{"compound": "amorphous phase of InGaZnO4 (3 K/ps quench)", "system": "O atom (neighbours Ga at 1.79 Å (which has 3 O), In at 2.14 Å (5 O), In at 2.25 Å (6 O); 1.99 Å from the defect) at an O vacancy (charge +2; the missing O was bonded to 1 In and 2 Ga; nearest metals Ga at 2.2 Å, In at 2.5 Å, Ga at 2.7 Å, Ga at 3.2 Å and In at 3.7 Å), 1 eV broadening, energies calibrated against the measured ZnO peak", "method": "r2SCAN with a full core hole", "remark": "not checked against measurements; a learned potential made the glass; includes a lasting rearrangement of the glass", "O K-edge XAS peak cross-section (1st of 3 peaks) [Mb]": 1.15, "O K-edge XAS peak cross-section (peak 2 of 3) [Mb]": 0.97, "maximum cross-section of the 3rd of 3 peaks in the O K-edge absorption spectrum [Mb]": 0.40}